Computed values

crystal  system  theory  remark  ionic polarization P$_{ion}$ (nominal charges) [μC/cm2]
SrTiO$_3$ (perovskite, 4 f.u. cell, 1 Hf in place of Ti)  film orientation: (001), biaxial strain: -1%, SG: P4, axes: pseudocubic, a ≤ b  r2SCAN+rVV10  not checked against measurements; functionals give different space groups; for one orientation of the dopants; the cell is polar, so this may be a frozen ferroelectric's response; omits the quantum motion that keeps real SrTiO3 non-polar; includes local shifts around the defects  9.6
TiO$_2$ in its rutile form  (110) film strained 25% of the way to the lattice of RuO2, space group Cmm2, the ideal rutile cell's axes a ≤ b  PBEsol  not checked against measurements; functionals disagree on whether it's polar; the cell is polar, so this may be a frozen ferroelectric's response; its symmetry isn't settled; undoped rutile TiO2 comes out much too soft  12.6
perovskite SrTiO3 with 1 Zn for Ti and 2 Nb for Ti in 8 formula units  lowest arrangement found, stress-free, space group P1, pseudocubic axes a ≤ b ≤ c  PBEsol  not checked against measurements; functionals give different space groups; the cell is polar, so this may be a frozen ferroelectric's response; omits the quantum motion that keeps real SrTiO3 non-polar; includes local shifts around the defects  8.4
perovskite-type SrTiO$_3$ in which lanthanum replaces 1 of the strontium atoms and nitrogen replaces 1 of the oxygen atoms in 4 formula units  lowest-energy configuration found, zero stress, space group P1, pseudocubic axes with a ≤ b ≤ c  PBEsol  not checked against measurements; the cell is polar, so this may be a frozen ferroelectric's response; omits the quantum motion that keeps real SrTiO3 non-polar; includes local shifts around the defects  10.2
TiO$_2$ (anatase, 8 f.u.) with Bi on 1 of the Ti sites and F on 1 of the O sites  stress-free Cm phase, most stable arrangement tested, ideal anatase frame with a ≤ b  LDA  not checked against measurements; functionals give different space groups; the cell is polar, so this may be a frozen ferroelectric's response; includes local shifts around the defects  7.5
TiO$_2$ in its rutile form  (100) film strained 25% of the way to the lattice of IrO2, space group P42nm, the ideal rutile cell's axes  PBEsol  not checked against measurements; functionals disagree on whether it's polar; the cell is polar, so this may be a frozen ferroelectric's response; undoped rutile TiO2 comes out much too soft  18.6
(111)-oriented SrTiO$_3$/BaTiO$_3$ perovskite superlattice  1/3 cation-plane sequence, zero-stress R3m structure, pseudocubic axis convention a ≤ b ≤ c  r2SCAN+rVV10  not checked against measurements; the cell is polar, so this may be a frozen ferroelectric's response; omits the quantum motion that keeps real SrTiO3 non-polar  21.0
Ruddlesden-Popper Sr4Ti3O10  (001) film clamped to the lattice of SrMoO3, space group Aea2, the ideal Ruddlesden-Popper cell's axes a ≤ b  PBEsol  not checked against measurements; the cell is polar, so this may be a frozen ferroelectric's response  16.0
(001)-oriented SrTiO$_3$/BaZrO$_3$ perovskite superlattice  1 and 1 cation planes in turn, stress-free, space group Pc, pseudocubic axes a ≤ b  r2SCAN+rVV10  not checked against measurements; the cell is polar, so this may be a frozen ferroelectric's response; omits the quantum motion that keeps real SrTiO3 non-polar  17.2
TiO$_2$ (rutile phase, 8-f.u. supercell, 1 Ti replaced with Hf)  (101) film coherently strained to MoO$_2$, space group P1, axes of the ideal rutile cell  PBEsol  not checked against measurements; for one orientation of the dopants; the cell is polar, so this may be a frozen ferroelectric's response; undoped rutile TiO2 comes out much too soft; includes local shifts around the defects  6.5
perovskite PbTiO3  stress-free, space group P4mm, pseudocubic axes a ≤ b ≤ c  LDA  not checked against measurements; functionals give different forms of the perovskite cell; the cell is polar, so this may be a frozen ferroelectric's response  51.2
8-formula-unit perovskite SrTiO$_3$ cell containing 2 Gd in place of Sr and 1 vacant Sr site  lowest arrangement found, stress-free, space group Pmm2, pseudocubic axes a ≤ b ≤ c  LDA  not checked against measurements; the cell is polar, so this may be a frozen ferroelectric's response; omits the quantum motion that keeps real SrTiO3 non-polar; includes local shifts around the defects  35.2
TiO$_2$ (rutile phase, 8-f.u. supercell, 1 Ti replaced with Hf)  (101) film coherently strained to SnO$_2$, space group P1, axes of the ideal rutile cell  PBEsol  not checked against measurements; for one orientation of the dopants; the cell is polar, so this may be a frozen ferroelectric's response; undoped rutile TiO2 comes out much too soft; includes local shifts around the defects  7.7
TiO$_2$ (rutile phase, 8-f.u. supercell, 5 Ti replaced with Zr)  a single stress-free quasirandom cell of Imm2 symmetry, ideal rutile axes ordered so that a ≤ b  LDA  not checked against measurements; the cell is polar, so this may be a frozen ferroelectric's response; undoped rutile TiO2 comes out much too soft; includes local shifts around the defects  10.0
rutile TiO2 with 1 Sc for Ti and 1 F for O in 16 formula units  lowest arrangement found, stress-free, space group Cm, the ideal rutile cell's axes a ≤ b  PBEsol  not checked against measurements; functionals disagree on how polar it is; the cell is polar, so this may be a frozen ferroelectric's response; undoped rutile TiO2 comes out much too soft; includes local shifts around the defects  8.6
TiO$_2$ (rutile phase, 8-f.u. supercell, 1 Ti replaced with Zr)  (110) layer lattice-matched to SnO$_2$ by in-plane strain, Cm symmetry, axes labeled as in ideal rutile with a no longer than b  r2SCAN+rVV10  not checked against measurements; functionals give different space groups; for one orientation of the dopants; the cell is polar, so this may be a frozen ferroelectric's response; undoped rutile TiO2 comes out much too soft; includes local shifts around the defects  20.7
oxygen-deficient Y-doped rutile TiO$_2$ (2 Ti-site Y and 1 O vacancy in 8 f.u.)  most stable structure found, monoclinic Cm, (110) film epitaxially constrained to RuO$_2$, axes referred to ideal rutile with a ≤ b  r2SCAN+rVV10  not checked against measurements; the rutile cell is partly reconstructed; for one orientation of the dopants; the cell is polar, so this may be a frozen ferroelectric's response; undoped rutile TiO2 comes out much too soft; includes local shifts around the defects  1.5
rutile cell of 8 TiO$_2$ formula units in which 2 Ga and 1 Mo occupy Ti sites  stress-free orthorhombic cell (Imm2), most stable ordering examined, axes of the rutile prototype with a ≤ b  r2SCAN+rVV10  not checked against measurements; the cell is polar, so this may be a frozen ferroelectric's response; undoped rutile TiO2 comes out much too soft; includes local shifts around the defects  12.8
perovskite SrTiO3 with 6 Ca for Sr in 8 formula units  one quasi-random cell, stress-free, space group P42mc, pseudocubic axes a ≤ b ≤ c  LDA  not checked against measurements; the perovskite cell's tilts and polarity may come from its cation order; the cell is polar, so this may be a frozen ferroelectric's response; omits the quantum motion that keeps real SrTiO3 non-polar; includes local shifts around the defects  22.3
rutile TiO2 with 1 Mg for Ti and 1 O vacancy in 8 formula units  lowest arrangement found, (001) film at 0% biaxial strain, space group Cm, the ideal rutile cell's axes a ≤ b  LDA  not checked against measurements; the cell is polar, so this may be a frozen ferroelectric's response; undoped rutile TiO2 comes out much too soft; includes local shifts around the defects  15.5
perovskite-type SrTiO$_3$ in which lanthanum replaces 4 of the strontium atoms and scandium replaces 4 of the titanium atoms in 8 formula units  one SQS realization, zero-stress geometry, s.g. P1, a ≤ b ≤ c in pseudocubic notation  r2SCAN+rVV10  not checked against measurements; the cell is polar, so this may be a frozen ferroelectric's response; omits the quantum motion that keeps real SrTiO3 non-polar; includes local shifts around the defects  10.4
perovskite KNbO3  (001) film at +3% biaxial strain, space group Amm2, pseudocubic axes a ≤ b  PBEsol  not checked against measurements; the cell is polar, so this may be a frozen ferroelectric's response  35.3
perovskite-type CaTiO$_3$ in which lanthanum replaces 2 of the calcium atoms and aluminum replaces 2 of the titanium atoms in 8 formula units  one SQS realization, zero-stress geometry, s.g. P1, a ≤ b ≤ c in pseudocubic notation  PBEsol  not checked against measurements; the perovskite cell's tilts and polarity may come from its cation order; the cell is polar, so this may be a frozen ferroelectric's response; includes local shifts around the defects  5.9
perovskite polymorph of CaTiO$_3$  (001) layer, -1% equibiaxial strain, Pm space group, pc axes a ≤ b  r2SCAN+rVV10  not checked against measurements; functionals disagree on whether it's polar; the cell is polar, so this may be a frozen ferroelectric's response  6.5
TiO$_2$ (rutile phase, 8-f.u. supercell, 3 Ti replaced with Zr)  SG Cm, 1 SQS cell, unstressed, ideal-rutile axes a ≤ b  r2SCAN+rVV10  not checked against measurements; the cell is polar, so this may be a frozen ferroelectric's response; undoped rutile TiO2 comes out much too soft; includes local shifts around the defects  13.1
perovskite-type SrTiO$_3$ in which lanthanum replaces 1 of the strontium atoms and aluminum replaces 1 of the titanium atoms in 4 formula units  lowest arrangement found, (110) film at -2% biaxial strain, space group Pm, pseudocubic axes a ≤ b  PBEsol  not checked against measurements; for one orientation of the dopants; the cell is polar, so this may be a frozen ferroelectric's response; its symmetry isn't settled; omits the quantum motion that keeps real SrTiO3 non-polar; includes local shifts around the defects  1.5
rutile TiO2 with 2 Dy for Ti and 1 O vacancy in 16 formula units  lowest arrangement found, stress-free, space group P1, the ideal rutile cell's axes a ≤ b  r2SCAN+rVV10  not checked against measurements; the rutile cell is partly reconstructed; the rutile cell can't hold a distortion that may lower it; the cell is polar, so this may be a frozen ferroelectric's response; undoped rutile TiO2 comes out much too soft; includes local shifts around the defects  11.8
(111)-oriented SrTiO$_3$/CaZrO$_3$ perovskite superlattice  1 and 1 cation planes in turn, stress-free, space group Pc, pseudocubic axes a ≤ b ≤ c  r2SCAN+rVV10  not checked against measurements; the cell is polar, so this may be a frozen ferroelectric's response; omits the quantum motion that keeps real SrTiO3 non-polar  2.9
SrTiO$_3$ (perovskite, 4 f.u. cell, 3 Ba in place of Sr)  lowest arrangement found, (001) film clamped to the lattice of SrVO3, space group P4mm, pseudocubic axes a ≤ b  r2SCAN+rVV10  not checked against measurements; functionals give different forms of the perovskite cell; for one orientation of the dopants; the cell is polar, so this may be a frozen ferroelectric's response; omits the quantum motion that keeps real SrTiO3 non-polar; includes local shifts around the defects  40.1
Ruddlesden–Popper (RP) compound Sr$_5$Ti$_4$O$_{13}$  (001) film at 0% biaxial strain, space group Ccce, the ideal Ruddlesden-Popper cell's axes a ≤ b  r2SCAN+rVV10  not checked against measurements; functionals disagree on whether it's polar  0.0
perovskite SrTiO3 with 4 Ca for Sr in 8 formula units  one quasi-random cell, (111) film at 0% biaxial strain, space group P1, pseudocubic axes a ≤ b ≤ c  PBEsol  not checked against measurements; the perovskite cell's tilts and polarity may come from its cation order; the cell is polar, so this may be a frozen ferroelectric's response; omits the quantum motion that keeps real SrTiO3 non-polar; includes local shifts around the defects  27.9
SrTiO$_3$ (perovskite, 4 f.u. cell, 1 Zr in place of Ti)  (111) epilayer, in-plane strain ε$_∥$ = +2%, space group P1, pseudocubic a ≤ b ≤ c  PBEsol  not checked against measurements; for one orientation of the dopants; the cell is polar, so this may be a frozen ferroelectric's response; omits the quantum motion that keeps real SrTiO3 non-polar; includes local shifts around the defects  17.7